Calculated properties

Q: What does PBE+D4 give for a sheet of LiBr (+1.6% biaxial strain in its plane)?
A: The conduction band minimum below the vacuum level is 1.94 eV.